{"compound": "Mg4AlSn", "space_group": "P4/mmm", "system": "(101) surface, 7.7 Å film", "method": "MS-B86bl", "remark": "doubtful: it includes the strain energy of another functional's geometry", "surface energy [J m-2]": 0.45}
{"compound": "Fr2Pd3Te4", "space_group": "Fmmm, orthorhombic", "system": "(110) surface plane, 8.9 Å thick layer", "method": "HSE06", "remark": "doubtful: it includes the strain energy of another functional's geometry", "surface energy [J m-2]": 0.52}
{"compound": "MgZnSe2", "space_group": "Pmn21, orthorhombic", "system": "(100) surface plane, 10.2 Å thick layer", "method": "r2SCAN+D3(BJ)", "remark": "doubtful: it includes the strain energy of another functional's geometry", "surface energy [J m-2]": 0.60}
{"compound": "ZrNb3N4", "space_group": "P-6m2, hexagonal", "system": "(11-20) surface plane, 7.5 Å thick layer", "method": "r2SCAN", "surface energy [J m-2]": 2.67}
{"compound": "BeZnTe2", "space_group": "Pna21, orthorhombic", "system": "(010) surface plane, 12.4 Å thick layer", "method": "PBEsol+U", "remark": "doubtful: it includes the strain energy of another functional's geometry", "surface energy [J m-2]": 0.38}
{"compound": "RhCu2In", "space_group": "I-4m2, tetragonal", "system": "(100) surface plane, 3.9 Å thick layer", "method": "GAM", "remark": "doubtful: it includes the strain energy of another functional's geometry", "surface energy [J m-2]": 1.36}
{"compound": "Ta2Mo", "space_group": "I4/mmm, tetragonal", "system": "(110) surface plane, 6.8 Å thick layer", "method": "r2SCAN+SOC", "remark": "doubtful: it includes the strain energy of another functional's geometry", "surface energy [J m-2]": 2.83}
{"compound": "ThCd2", "space_group": "P6/mmm, hexagonal", "system": "(11-20) surface plane, 12.5 Å thick layer", "method": "r2SCAN+D3(BJ)-ATM", "surface energy [J m-2]": 1.15}
{"compound": "LaRhGa", "space_group": "P4/nmm", "system": "(100) surface, 4.3 Å film", "method": "mBEEF", "remark": "doubtful: it includes the strain energy of another functional's geometry", "surface energy [J m-2]": 0.97}
{"compound": "Hg2STe", "space_group": "I-42d, tetragonal", "system": "(110) surface plane, 8.8 Å thick layer", "method": "r2SCAN", "surface energy [J m-2]": 0.16}
{"compound": "LiHTe", "space_group": "Pmc21, orthorhombic", "system": "(110) surface plane, 11.2 Å thick layer", "method": "LDA", "surface energy [J m-2]": 0.23}
{"compound": "CdSbP", "space_group": "C2, monoclinic", "system": "(100) surface plane, 8.8 Å thick layer", "method": "LDA", "remark": "doubtful: it includes the strain energy of another functional's geometry", "surface energy [J m-2]": 0.58}
{"compound": "AuSn5P4", "space_group": "I4/mmm, tetragonal", "system": "(100) surface plane, 7.8 Å thick layer", "method": "HSEsol", "remark": "doubtful: it includes the strain energy of another functional's geometry", "surface energy [J m-2]": 0.58}
{"compound": "Ba2Sr2Ca3", "space_group": "P-1, triclinic", "system": "(010) surface plane, 17.0 Å thick layer", "method": "r2SCAN", "surface energy [J m-2]": 0.45}
{"compound": "Sc4CoCu3", "space_group": "P4/mmm, tetragonal", "system": "(110) surface plane, 11.2 Å thick layer", "method": "SevenNet-l3i5 (machine-learned potential)", "surface energy [J m-2]": 0.97}
{"compound": "Sr2CaIr", "space_group": "Pnma, orthorhombic", "system": "(010) surface plane, 9.7 Å thick layer", "method": "r2SCAN", "surface energy [J m-2]": 0.42}
{"compound": "Ta2PtAl3", "space_group": "P63/mmc", "system": "(10-10) surface, 4.5 Å film", "method": "PET-OMat-S (machine-learned potential)", "surface energy [J m-2]": 1.84}
{"compound": "In3Se2", "space_group": "Fdd2, orthorhombic", "system": "(100) surface plane, 12.1 Å thick layer", "method": "HSE06", "remark": "doubtful: it includes the strain energy of another functional's geometry", "surface energy [J m-2]": 0.11}
{"compound": "Ag2CdGeSeTe3", "space_group": "Cm", "system": "(010) surface, 4.4 Å film", "method": "HSE06", "surface energy [J m-2]": 0.26}
{"compound": "Ta4SnC2P", "space_group": "P-6m2, hexagonal", "system": "(11-20) surface plane, 4.9 Å thick layer", "method": "WC", "remark": "doubtful: it includes the strain energy of another functional's geometry", "surface energy [J m-2]": 2.58}
{"compound": "MgZn2N2", "space_group": "P-3m1, trigonal", "system": "(10-11) surface plane, 7.7 Å thick layer", "method": "r2SCAN+D3(BJ)", "surface energy [J m-2]": 1.43}
{"compound": "TiAl2", "space_group": "Pmmn, orthorhombic", "system": "(010) surface plane, 5.6 Å thick layer", "method": "SevenNet-0 (machine-learned potential)", "surface energy [J m-2]": 1.18}
{"compound": "Y3Te2Se", "space_group": "I4/mmm, tetragonal", "system": "(001) surface plane, 9.1 Å thick layer", "method": "r2SCAN", "surface energy [J m-2]": 0.24}
{"compound": "HfZrAg", "space_group": "I4mm, tetragonal", "system": "(100) surface plane, 6.4 Å thick layer", "method": "r2SCAN+D3(BJ)-ATM+SOC", "remark": "doubtful: it includes the strain energy of another functional's geometry", "surface energy [J m-2]": 2.09}
{"compound": "MoAl4", "space_group": "I4/m, tetragonal", "system": "(001) surface plane, 10.5 Å thick layer", "method": "HSE06", "remark": "doubtful: it includes the strain energy of another functional's geometry", "surface energy [J m-2]": 1.89}
{"compound": "NbGa", "space_group": "I41/amd, tetragonal", "system": "(001) surface plane, 9.8 Å thick layer", "method": "LDA", "remark": "doubtful: it includes the strain energy of another functional's geometry", "surface energy [J m-2]": 2.23}
{"compound": "In2Ga2As3Sb", "space_group": "Cm", "system": "(010) surface, 6.3 Å film", "method": "PBEsol", "surface energy [J m-2]": 0.52}
{"compound": "Ti2Ir3Sn2", "space_group": "R3m, rhombohedral", "system": "(11-20) surface plane, 8.8 Å thick layer", "method": "HSE06", "remark": "doubtful: it includes the strain energy of another functional's geometry", "surface energy [J m-2]": 1.43}
{"compound": "Cu2HfSe2Te", "space_group": "C2/m, monoclinic", "system": "(110) surface plane, 3.8 Å thick layer", "method": "PBEsol", "surface energy [J m-2]": 0.44}
{"compound": "Ba2Ga3Si", "space_group": "P-6m2, hexagonal", "system": "(11-20) surface plane, 8.6 Å thick layer", "method": "GAM", "remark": "doubtful: it includes the strain energy of another functional's geometry", "surface energy [J m-2]": 0.56}
{"compound": "BaScAuS3", "space_group": "P21/m, monoclinic", "system": "(010) surface plane, 7.8 Å thick layer", "method": "HSE06", "surface energy [J m-2]": 0.35}
{"compound": "ScZr4In5", "space_group": "P4/mmm, tetragonal", "system": "(101) surface plane, 9.3 Å thick layer", "method": "HSE03", "remark": "doubtful: it includes the strain energy of another functional's geometry", "surface energy [J m-2]": 1.54}